Computed values

Compound  Case  Functional  Separation of the outermost nuclei along the surface normal [Å]  Average outward relaxation of the first-neighbor shell around the defect [Å]  Displacement d_max of the most displaced host atom [Å]
In3Ga3STe5  neutral Ga vacancy (next to 1 In and 3 Te) in a sheet, 60-atom cell  HSE06  5.751  -0.528  2.106
TiSnS3Se  neutral titanium-site vacancy in a sheet, 36-atom supercell  r²SCAN  4.173  -0.119  0.674
RhMn3Te8  neutral manganese-site vacancy in a sheet, 36-atom supercell  PBEsol  3.510  -0.015  0.420
AlPSiS  neutral silicon-site vacancy in a sheet, 48-atom supercell  r²SCAN  4.538  -0.625  0.995
GaAlS3  neutral sulfur-site vacancy (next to 3 Al and 1 Ga) in a sheet, 20-atom supercell  HSE06  6.331  -0.103  0.979
SnPtS2Se2  neutral tin-site vacancy in a sheet, 36-atom supercell  HSE06  3.043  -0.391  2.188
Bi5SbS3Te6  neutral bismuth on the sulfur site (site 2 of 3) in a sheet, 30-atom supercell  r²SCAN  7.899  -0.023  0.301
Ag2MoBr6  neutral silver-site vacancy in a sheet, 36-atom supercell  r²SCAN  3.123  -0.001  0.100